Simulation summary

[GGA-PBEsol] intermetallic IrCu (space group P4/mmm, tetragonal), neutral vacancy on the Ir sublattice, 32 atoms per supercell: density of electronic states g(E) within roughly 0.4 eV on either side of the Fermi level = 1.287 states/eV per atom
[GGA-PBEsol] intermetallic Ti3MoAl8 (space group Imm2, orthorhombic), neutral C interstitial, 24 atoms per supercell: density of electronic states g(E) within roughly 0.4 eV on either side of the Fermi level = 0.515 states/eV per atom
[GGA-PBEsol] intermetallic FeNi6In (space group P4/mmm, tetragonal), substitutional Co impurity at the Ni site (next to 4 In and 8 Ni), 16.7% Co substitution: density of electronic states g(E) within roughly 0.4 eV on either side of the Fermi level = 0.983 states/eV per atom, DOS spin polarization near E_F = -48.03 %, net μ_spin per cell = 6.263 Bohr magnetons, highest spin magnetic moment among all atomic sites = 2.763 Bohr magnetons
[r²SCAN] ZrPtSi2 (zirconium platinum silicide) (space group Pmn21, orthorhombic), substitutional Cu impurity at the Pt site, substituted fraction x = 1/8: density of electronic states g(E) within roughly 0.4 eV on either side of the Fermi level = 0.311 states/eV per atom
[rev-vdW-DF2] Se3 Te1 Ti2 (space group P3m1, trigonal), substitutional As impurity at the Se site (site 3 of 3), substituted fraction x = 1/12: density of electronic states g(E) within roughly 0.4 eV on either side of the Fermi level = 0.638 states/eV per atom
[rSCAN] C1 Si4 (space group I-4m2, tetragonal), substitutional Sb impurity at the Si site (site 5 of 5), 2.5% Sb substitution: density of electronic states g(E) within roughly 0.4 eV on either side of the Fermi level = 0.082 states/eV per atom
[optB88-vdW] ZrWS2Se2 (space group P3m1), Cl substituting for S (next to 3 Zr), 25% Cl: density of electronic states g(E) within roughly 0.4 eV on either side of the Fermi level = 0.331 states/eV per atom
[WC] Nb4CN3 (space group Fmm2), neutral Nb vacancy (next to 2 C and 4 N), 24-atom cell: density of electronic states g(E) within roughly 0.4 eV on either side of the Fermi level = 0.329 states/eV per atom
[GGA-PBE] ScZnSi (scandium zinc silicide) (space group P-6m2, hexagonal): density of electronic states g(E) within roughly 0.4 eV on either side of the Fermi level = 0.445 states/eV per atom
[GGA-PBEsol] ZrTiTe4 (zirconium titanium telluride), 2D sheet: density of electronic states g(E) within roughly 0.4 eV on either side of the Fermi level = 0.426 states/eV per atom
[AM05] intermetallic Au2Cu (space group P-3m1, trigonal): density of electronic states g(E) within roughly 0.4 eV on either side of the Fermi level = 0.263 states/eV per atom
[r²SCAN] intermetallic TiMo2WFe8 (space group P3m1, trigonal): density of electronic states g(E) within roughly 0.4 eV on either side of the Fermi level = 1.327 states/eV per atom